First-principles data

crystal & case & theory & remark & result \\
\hline
gas-phase dissociative electron attachment e⁻ + AsMe2(OtBu) → AsMe(OtBu) + CH3⁻ & - & PBE0-D3(BJ)//ωB97X-D3(BJ) & not checked against measurements & thermodynamic threshold energy at 0 K 2.70 eV \\
N$_2$H$_4$(a) → NH$_2$NH(a) + H(a) on the Ru(10-15) surface with a preadsorbed oxygen density of 8.9 atoms/nm² & 1.35 nm² cell & harmonic transition-state theory on r2SCAN+rVV10//rev-vdW-DF2 & the same calculation in rev-vdW-DF2 missed its lab check on clean surfaces' barriers; the layer rearranges into a higher form than its reference, and a lower one may exist; the search may have missed a lower arrangement of the layer & 200 °C forward rate constant, log10(k/s⁻¹) 0.0; 300 °C forward rate constant, log10(k/s⁻¹) 2.3; 400 °C forward rate constant, log10(k/s⁻¹) 4.0; base-10 logarithm of the per-site reverse rate constant in s⁻¹ at 300 °C and unit coverages 7.6 \\
ZnGaInO₄ & primary O recoil, layered, Ga/Zn-ordered structure, axes b < a < c, bonded to 3 In and 1 Zn, 182-atom cell at 0 K, kicked about 3° off [100], 60° from pointing at a bonded neighbour, on a line that passes 0.9 Å from the In atom 3.9 Å ahead, one trajectory after a recoil of 14.3 eV & r2SCAN molecular dynamics & - & distance of the primary knock-on atom (PKA) from its initial position at 28.7 fs 2.73 Å; distance of the primary knock-on atom (PKA) from its initial position at 42.06 fs 3.26 Å; distance of the primary knock-on atom (PKA) from its initial position at 61.83 fs 3.68 Å; distance of the primary knock-on atom (PKA) from its initial position at 95.12 fs 4.25 Å; distance of the primary knock-on atom (PKA) from its initial position at 140.12 fs 4.00 Å; distance of the primary knock-on atom (PKA) from its initial position at 207.62 fs 3.84 Å \\
O vacancy complexed with added hydrogen near the interface of a SiO₂ film with its Si(001) substrate & 1.1 Å into the amorphous SiO2 from interface 1 & HISS & one site in one model; not checked against measurements & reaction energy ΔE for passivation with a reservoir of H₂ molecules (Fermi level in the middle of the silicon band gap, negative when exothermic) 0.51 eV \\